DFT results

4H-carborundum [P63mc, hexagonal], ruthenium replacing silicon, 4H polytype, hexagonal (h) Si site, charge +1, 1 unpaired electron, no free-carrier scattering, 1e20 defects/cm³ / HSE06 (partly with r2SCAN force constants) + T-matrix and Boltzmann transport (remark: the same calculation in r2SCAN missed its lab check on dopants that give free carriers; the defect's scattering is probably a little low; leaves out scattering by the defect's spin or reorientation; rough, as its electronic state depends on the k-points; the force constants are rough) / lattice thermal conductivity at 300 K (perpendicular to c) 182 W/(m K) / lattice thermal conductivity at 300 K (along c) 159 W/(m K)